Simulation summary

Q: What does r²SCAN ΔSCF on r²SCAN+rVV10 geometries give for a C atom (in C2H6N; bonded to 3 H and N; C-N 1.45 Å) of the adsorbed product of the step Ta(NMe2)5 → Ta(NMe2)4* + NMe2* on uncovered (0001) face of ruthenium (coverage = 0.99/nm2) (remark: its lab check passed, but had no case like this; the product may have lower forms)?
A: The E_B(C 1s) (E_F = 0, calibrated to one experimental line) is 285.74 eV.

Q: What does DFT (PBEsol) give for disorder due to antisite defects in WSi2 (space group I4/mmm) (long-range order parameter S = 0.50, with 1 fully ordered and 0 fully disordered) (remark: the lattice partly rebuilt itself on relaxing; a cell changed shape, which a film might not allow)?
A: The typical d_NN(W–W) is 2.84 Å, the typical separation of W from its nearest Si neighbour is 2.49 Å and the typical d_NN(Si–Si) is 2.49 Å.

Q: What does r²SCAN on HSE06 geometries give for O on N's site in Si2N2O (space group Cmc21) (charge -2, spin 1/2, about C1 symmetry, nucleus: O with 2 Si at 1.60 to 1.66 Å, 1.66 Å from the atom with the most spin) (remark: this charge is never the stable one; in a test radical the isotropic part was over 25% off the all-electron value)?
A: The ¹⁷O isotropic hyperfine coupling constant is -31.8 MHz and the uniaxial hyperfine constant b of the oxygen-17 nucleus (A∥ = a + 2b) is -4.32 MHz.

Task: estimate the rev-vdW-DF2//r²SCAN+rVV10 result for Zr(NMe2)4 adsorbed on α-cristobalite SiO2(101) with 4.9 single silanols per nm² (coverage 0.61 per nm², intact) (remark: the same calculation in r2SCAN+rVV10 missed its lab check; at best metastable, as a reacted form is lower in r2SCAN+rVV10).
Answer: ΔE_ads (negative means binding) -1.09 eV